Calculated properties

Q: What does r2SCAN+rVV10 with PBEsol's Born charges and ε∞ give for rutile-phase TiO2 with 1 substitutional Zr on the Ti sublattice per 8-formula-unit supercell (stress-free, space group C2/m, the ideal rutile cell's axes a ≤ b, single domain at 0 K and fixed strain) (remark: this method missed its lab check; undoped rutile TiO2 comes out much too soft)?
A: The smallest principal component of the static permittivity tensor is 145, the median eigenvalue of the static permittivity tensor εs is 169 and the largest eigenvalue of the static dielectric tensor is 256.

Q: What does transition-state theory on ωB97M-V//r2SCAN+rVV10 give for tricarbonyl(2,3-dimethylbutadiene)ruthenium adsorbed on amorphous Si3N4 surface with 4.3 NH2 nm⁻² and 4.3 NH nm⁻² (in-plane cell area 1.16 nm²) (remark: not checked against measurements; one patch of a glass that a learned potential made; the slab has a lower form)?
A: The Arrhenius desorption activation energy of the intact molecule at 250 °C is 0.74 eV, the base-10 logarithm of the rate constant for desorption of the intact molecule in s⁻¹ at 150 °C is 9.1, the base-10 logarithm of the rate constant for desorption of the intact molecule in s⁻¹ at 250 °C is 10.8, the base-10 logarithm of the rate constant for desorption of the intact molecule in s⁻¹ at 350 °C is 11.9 and the base-10 logarithm of the rate constant for desorption of the intact molecule in s⁻¹ at 450 °C is 12.7.

Q: What does r²SCAN give for the recoil ejection of SiH2 from the surface of Si(111), with one H on each top Si atom, then modified (added H: 10.4 per nm²) (kick along the outward normal to the group SiH2 as a whole, which has 2 Si-Si bonds to the surface and whose Si lies 1.48 Å below the highest atom, 1.15 nm² cell at 0 K)?
A: The mean length of its Si-Si bonds to the surface (before the kick) is 2.34 Å, the mean Si-H bond length within the group (before the kick) is 1.49 Å and the Q_Bader(group) before recoil is 0.12 e.

Task: estimate the r2SCAN+rVV10 result for polar orthorhombic (Pca21) ZrO2 with Ge on 6.25% of the cation sites ((001) film at -2% biaxial strain, one quasi-random Zr30Ge2O64 cell, single domain, axis 1 the long one and 3 along the polarization as counted from fluorite) (remark: not checked against measurements).
Answer: elastic constant C44 86 GPa, elastic constant C55 85 GPa and elastic constant C66 130 GPa

Task: estimate the r2SCAN+rVV10 result for HfCp(NMe2)3 adsorbed on dried amorphous SiO2, with strained, exposed Si and 1.4 free OH per nm² (associative (non-dissociative) adsorption at 0.69 nm⁻²) (remark: partly dissociated, with a bond stretched by over 18%; one small patch, and a learned potential made the glass; the surface is metastable, as it has a lower form).
Answer: net QTAIM charge of the adsorbate 0.00 e and VL shift upon adsorption -1.41 eV

Task: estimate the r2SCAN-D4//ωB97X-D3(BJ) result for the gas-phase dissociation MoCl2(NMe2) → MoCl2 + NMe2 (remark: not checked against measurements).
Answer: dissociation energy at 0 K 3.29 eV

Q: What does r²SCAN give for an O atom (bonded to 1 In and 3 Zn; 2.74 Å from the defect) at interstitial H (charge -1; as a hydroxyl; nearest metals Zn at 2.4 Å, Zn at 2.5 Å, Zn at 2.5 Å, Ga at 2.7 Å and In at 2.8 Å) in amorphous multicomponent oxide with In, Ga and Zn cations in a mole ratio of 5:1:6 (remark: not checked against measurements; a learned potential made the glass; it may ionize in a larger cell; metals trap two of the electrons, and in HSE06 such forms are almost never as stable as charge +1; includes a lasting rearrangement of the glass; without the cell's charged background, about 0.2 eV higher per unit of positive charge; with the core hole its sign may differ)?
A: The initial-state chemical shift of the O 1s binding energy from its mean in the defect-free film is -0.10 eV and the change in the atom's initial-state O 1s binding energy on introducing the defect is -0.19 eV.

Task: estimate the r2SCAN-D4//ωB97X-D3(BJ) result for the gas-phase DEA reaction PtI4 + e⁻ → PtI3 + I⁻ (remark: not checked against measurements).
Answer: thermodynamic threshold (T = 0 K) -1.64 eV

Task: estimate the HSE06-D3(BJ)//r2SCAN+rVV10 result for the reaction SiHCl3(g) → SiHCl2* + Cl* (dissociative adsorption; SiHCl2 goes to the Ge atom and Cl to the Si atom) at neighbouring atoms of two dimers in one row (bare Si and bare Ge) on H-terminated Si(001)-(2×1) except at the reaction site (in-plane supercell area 2.36 nm²) (remark: r2SCAN+rVV10 missed its lab check on barriers).
Answer: activation barrier relative to the adsorbed state 0.24 eV, transition state energy with respect to the isolated reactants -0.35 eV, reverse barrier height Eb,rev 2.20 eV and Ea,overall (largest energy increase from any state to a later one) 0.24 eV

Task: estimate the r²SCAN result for a Ga atom (bonded to 4 O; 2.91 Å from the defect) at an O vacancy holding one H (charge -1; as H on metal; the missing O was bonded to 2 In and 1 Ga; nearest metals Ga at 2.0 Å, In at 2.6 Å, In at 2.9 Å, Ga at 2.9 Å and Zn at 3.3 Å) in underdense amorphous InGaZnO4 of density 5.53 g/cm³ (remark: not checked against measurements; a learned potential made the glass; metals trap two of the electrons, and in HSE06 such forms are almost never as stable as charge +1; without the cell's charged background, about 0.2 eV higher per unit of positive charge; with the core hole its sign may differ).
Answer: initial-state chemical shift of the Ga 1s binding energy from its mean in the defect-free film 0.05 eV and change in the atom's initial-state Ga 1s binding energy on introducing the defect 0.19 eV

Task: estimate the HSE result for an interstitial Mg atom in Al7BN8 (#8) (alloy with an ordered atomic arrangement) (remark: a lower state may be missing; the guest may have taken a host atom's site; the carriers may be the host's own; a charge may not be stable; this method missed its lab check on levels).
Answer: 0–0 transition energy for hole capture starting from charge state +1 2.89 eV, E_rel (h⁺ capture at q = +1) 1.36 eV, luminescence band maximum for radiative capture of a hole by the defect with charge +1 1.53 eV and emission linewidth at 300 K for hole capture by the +1 charge state 0.82 eV

Q: What does B3LYP-D4/C-PCM give for the intermediate in the aqueous cleavage of the Ge-O bond of GeH3-OH by H3PO4 (3 further explicit waters, etchant at 1 mol/L, associative path; at this point: adduct)?
A: The Ge–O distance to the leaving group is 2.256 angstrom.